First-principles data

crystal	space group	system	method	remark	result
α-cristobalite SiO2(101) with 4.9 single silanols per nm²	-	reaction O-H* + InMe3 → O-InMe2* + CH4 (first ligand exchange), 1.63 nm² cell	r2SCAN+rVV10	not checked against measurements	adsorption energy before reaction, E(adsorbed) − E(separated) -0.87 eV; energy of reaction between isolated reactants and isolated products -1.93 eV; energy of reaction from isolated reactants to adsorbed products, before any product desorbs -2.10 eV; E$_{des}$ of the gaseous product 0.17 eV
EtNH2 adsorbed on bare TiN(100)	-	coverage 0.86 per nm², intact	vdW-DF2	the same calculation in r2SCAN+rVV10 missed its lab check	binding energy to the surface (negative if bound) -0.96 eV
OH- and H-passivated Si(100)-(2×1) with one of each on every dimer and the OH groups lined up on a single side of the row	-	MoO2Cl2 adsorbed on a full inhibitor layer of (dimethylamino)trimethylsilane (bound by SiMe3(NMe2) + H* → SiC3H9* + C2H7N; 3.4 per nm²), less one molecule per cell,, simulation cell cross-section 1.18 nm²	optB88-vdW//r2SCAN+rVV10	not checked against measurements	molecular adsorption energy (negative if bound) -0.89 eV
hydrogenated amorphous silicon nitride (SiN:H) with 20% H (modelled as Si44N62H26)	-	reaction Si-H + NH3 → Si-NH2 + H2 of one molecule with one Si-H bond, at one 1.46 Å bond picked as typical, with the attacked Si bonded to 1 H and 3 N, and the leaving H to 1 Si, in the product	r2SCAN+rVV10	the glass is a bond-switching model	net atomic charge on the attacked Si (Bader) 3.08 e; Bader charge of the nitrogen from the molecule -1.72 e
an N vacancy near the interface of Si3N4 on the polar faces of GaN	-	5.3 Å into the amorphous Si3N4 from interface 2, the N face, (000-1), of GaN against Si3N4, total charge +2, reaction: H in the N vacancy → the vacancy + H on a nearby anion	r2SCAN meta-GGA	one path at one site in one model; a route with other bond changes is lower; not checked against measurements	forward activation energy 2.35 eV; E$_{TS}$ − E$_{FS}$ 1.87 eV
bare Mo(110) versus bare amorphous HfO2	-	initial uptake of MoOCl4 with no inhibitor, precursor at 10 Pa	transition-state theory on rev-vdW-DF2//r2SCAN+rVV10 (no better than guessing on published processes)	this method missed its lab check on sticking probabilities; first steps on ideal surfaces, not a film's selectivity; one patch of a glass that a learned potential made; this approach missed its lab check on selectivity; uptake on Mo(110) may be too high; uptake on bare HfO2 may be too high	log10 of the uptake rate on Mo(110) over that on bare HfO2 (250 °C) 0.0; log10 of the uptake rate on Mo(110) over that on bare HfO2 (400 °C) 0.0; log10 of the uptake rate on Mo(110) over that on bare HfO2 (550 °C) 0.2
gaseous AlBr3(thf)⁺	-	doublet, cation of: tribromo(tetrahydrofuran)aluminium	ωB97X-D3(BJ)	-	maximum Hirshfeld atomic spin population for Br 0.49; Hirshfeld spin population on the tetrahydrofuran ligand 0.00
monoclinic P21/c ZrO$_2$ doped with 9.38% Ge on the cation sites	-	cell and ions relaxed to zero stress, single Zr$_{29}$Ge$_3$O$_{64}$ SQS cell	r2SCAN+rVV10	not checked against measurements	minimum pseudocubic lattice parameter 5.112 angstrom; intermediate pseudocubic lattice constant 5.122 angstrom; largest of the three pseudocubic cell lengths 5.370 angstrom
beta-trisilicon tetranitride	-	vacant Si site (Va$_{\mathrm{Si}}$), charge -1, spin 1/2, about C1 symmetry, nucleus: N with 3 Si at 1.73 to 1.75 Å, 2.85 Å from the atom with the most spin	DD-PBE0 on HSE06 geometries	-	¹⁴N Fermi contact hyperfine constant 2.78 MHz; dipolar hyperfine coupling T of ¹⁴N (A∥ = A$_{iso}$ + 2T) 1.26 MHz; ¹⁴N quadrupole coupling constant e²qQ/h -1.99 MHz; spin-up minus spin-down electron count in the atom's Voronoi cell 0.020 electrons
amorphous In-Ga mixed oxide with a molar In-to-Ga ratio of 2:1	-	O atom (bonded to 3 In; to 3 In and 1 Ga without the defect; 3.95 Å from the defect) at an O vacancy (charge 0; the missing O was bonded to 3 In and 1 Ga; nearest metals In at 1.7 Å, In at 2.0 Å, Ga at 2.2 Å, In at 2.7 Å and Ga at 3.3 Å)	r2SCAN meta-GGA	such values missed their lab check; a learned potential made the glass; includes a lasting rearrangement of the glass	NQCC C_Q for ¹⁷O -1.53 MHz; η$_Q$ 0.37
gas-phase reaction ZnMe(NEt2) → ZnMe + NEt2	-	-	CCSD(T)//PBE0-D3(BJ)	not checked against measurements	reaction enthalpy for bond cleavage at 298 K 321.4 kJ mol⁻¹
loss of one Cu atom from Cu(NH$_3$) to give NH$_3$ in the gas phase	-	-	ωB97M-V//ωB97X-D3(BJ)	not checked against measurements	bond dissociation energy at 0 K 0.52 eV
the aqueous reaction HF + Ge(SiH3)3(OSiH3) → GeF(SiH3)2(OSiH3) + SiH4	-	undissociated molecules at 1 mol/L in pure water, no explicit solvent	LC-ωPBE-D3(BJ)/SMD//B3LYP-D4	checked against only a few measurements; the continuum hydrates HF too weakly	Gibbs free energy of reaction at 25 °C -42.8 kJ mol⁻¹
SiCl on Si-terminated tetragonal MoSi$_2$(112) with 12.1 preadsorbed O atoms per nm²	-	cell cross-section 1.24 nm^2	RPBE//rev-vdW-DF2	the same calculation in rev-vdW-DF2 missed its lab check on clean surfaces; the surface itself rearranges; the layer rearranges into a lower form than its reference; may include a further rebuilding of the surface	formation energy (gas-phase references: SiH$_4$, HCl, H$_2$) 0.30 eV; shift in adsorption energy vs. the clean surface (positive if weaker) 0.92 eV
substitutional Ge at a top-layer Al site of the Al/Ir-terminated IrAl(110) surface	-	-	BEEF-vdW on rescaled rev-vdW-DF2 geometries	the same calculation in rev-vdW-DF2 missed its lab check on pure metals	reaction energy ΔE for host + Ge(s) → Ge-substituted host + Al(s) 0.59 eV; segregation energy ΔE$_{seg}$ referenced to a like site 4.4 Å beneath the surface (negative values favour this site) -1.56 eV
gaseous CF2CFCF2	-	name: pentafluoroallyl radical	B2GP-PLYP-D3(BJ)//ωB97X-D3(BJ)	-	IP_ad 7.73 eV; adiabatic electron affinity 1.42 eV
bare β-Ga$_2$O$_3$ (010) surface	-	surface O atom (bonded to H and 2 Ga; 0.1 Å below the adsorbate-free surface's top heavy atom) beside reacted acetic acid (split into C2H3O2 (on Ga) and H (on O)), coverage = 0.73/nm2	PBEsol ΔSCF on r2SCAN+rVV10 geometries	its lab check passed, but had no case like this; the surface is metastable, as it has a lower form; other products may be lower	O 1s XPS peak position on a binding-energy scale zeroed at the adsorbate-free surface's vacuum level and calibrated with one measured line 538.54 eV; O 1s BE shift from the substrate signal 2.11 eV
Si-O bond-breaking step for hydrogen silsesquioxane (cluster model SiH$_2$(OSiH$_3$)-OSiH$_3$) reacting with H$_3$PO$_4$ in water	-	associative attack at 1 molar etchant, with 3 more water molecules included explicitly	PBE0-D3(BJ)/SMD//B3LYP-D4	this method missed its lab check; the change with temperature is unreliable	log10 of the Eyring rate constant per bond (s⁻¹) at 80 °C and 1 M etchant 1.7; log10 of the Eyring rate constant per bond (s⁻¹) at 160 °C and 1 M etchant 1.8
clean ZnO(10-10) (wurtzite)	-	reaction SiMe3(NMe2) → SiMe3* + NMe2* (dissociative adsorption), periodic surface cell, 1.34 nm²	r2SCAN+rVV10	this method missed its lab check on barriers	activation barrier relative to the adsorbed state 0.68 eV; TS energy vs. separated reactants -1.00 eV
the gas-phase dissociative electron attachment e⁻ + POBr2 → PBr2⁻ + O	-	-	B2GP-PLYP-D3(BJ)//ωB97X-D3(BJ)	not checked against measurements	thermodynamic energy threshold E$_{thr}$ at 0 K 3.05 eV
LaPdSb	P63/mmc	r2SCAN structure	r2SCAN + SOC	without dispersion, so weakly bound layers or chains may lie too far apart	v$_F$ (Fermi-surface average) 3.82 ×10⁵ m/s
O-site vacancy in 1:1 In:Ga amorphous oxide (cation atomic ratio)	-	realization no. 7 of the 180-atom cell, electron chemical potential at the CBM, atomic reference ½O$_2$	DD-PBE0	a learned potential made the glass; not checked against measurements; corrected for the glass's own relaxation	E$_f$ + E$_m$ (lowest formation energy, long-range migration barrier), q = +2 4.17 eV
ferroelectric Pca21-phase Hf$_{0.5}$Zr$_{0.5}$O$_2$ with uncompensated V_O (3.12% of O sites)	-	cell and ions relaxed to zero stress, single Hf$_{16}$Zr$_{16}$O$_{62}$ SQS cell	DFT-LDA	not checked against measurements	a lattice parameter 5.195 angstrom; b lattice parameter 4.998 angstrom; lattice constant c 4.992 angstrom
SiH$_2$OH(a) → SiHOH(a) + H(a) on the Si-terminated (110) face of Mo$_5$Si$_3$	-	-	rev-vdW-DF2	not checked against measurements	Δ$_r$E for separately adsorbed species -0.01 eV